DFT results

Formula, Space group, Functional, Remark, Result
Mn2HfF12, R-3, r2SCAN+U, the crystal is unstable, energy to give off F2 1.26 eV per molecule
BeMnF₆, P2₁/m, r²SCAN, the crystal is unstable, energy to give off F2 2.72 eV per molecule
AlSnF7, Cmcm, r²SCAN, the crystal is unstable, energy to give off F2 4.24 eV per molecule
CsPdF₄, C2/c, r²SCAN, -, energy to give off F2 3.93 eV per molecule; mass that the first step gives off as F2 2.0 %